Computed values

RPBE//rev-vdW-DF2 gives SiHCl3(a) → SiCl3(a) + H(a) on the Ru(0001) facet (remark: not checked against measurements) a reaction energy with each species adsorbed separately of -2.10 eV.

optB88-vdW//rev-vdW-DF2 predicts that the reaction acac* + CH3OH* → Hacac* + CH3O* on Mo(321) (Hacac: acetylacetone (enol), acac: acetylacetonate) (remark: not checked against measurements) has a reaction energy with each species adsorbed separately of -0.55 eV.